According to DFT (LDA), Cd<sub>4</sub>Hg<sub>2</sub>SeTe<sub>5</sub> in P3m1, No. 156 (+2.4% biaxial strain in the (0001) plane, other dimensions held) (remark: doubtful: the gap is so narrow that the bands may be crossed or inverted) has a calculated smallest direct gap of 0.036 eV.
According to DFT-PBEsol, AgCuNiSn in R3m, No. 160 (at 20 GPa) has a density of states within about 0.2 eV of the Fermi level of 0.368 states/eV per atom.
At the DFT-r2SCAN level, Ta<sub>5</sub>W<sub>2</sub>C<sub>7</sub> in R-3m, No. 166 (+2.25% biaxial strain in the (0001) plane) shows a density of states within about 0.4 eV of the Fermi level of 0.358 states/eV per atom and a mean in-plane stress, positive in tension of 13.25 GPa.
At the DFT-PBEsol level, SrHfO3 in Cmcm shows a static dielectric constant of 36.6. In experiments on SrHfO3 (Pnma), the static permittivity is 31 (ceramic, at 1 MHz).
At the DFT-r2SCAN level, B20 PtAl shows a formation energy of -1.12 eV/atom. In the lab, PtAl (P213) shows a formation enthalpy of -47.95 kcal/mol, or -1.04 eV/atom (298 K).
At the vdW-DF level, MgCdGe<sub>2</sub>O<sub>6</sub> in R3, No. 146 shows an electron effective mass of 0.25 m_e.
At the DFT-PBE level, Fe<sub>2</sub>PtNi<sub>5</sub> in P4/mmm, No. 123 (+0.5% uniaxial strain along [001]) shows a density of states within about 0.2 eV of the Fermi level of 0.740 states/eV per atom, a spin polarisation near the Fermi level of -60.00 % and a largest spin moment on one atom of 3.026 μB.
At the DFT-r2SCAN level, CoCuInSb in Pmn2<sub>1</sub>, No. 31 shows a density of states within about 0.2 eV of the Fermi level of 0.573 states/eV per atom.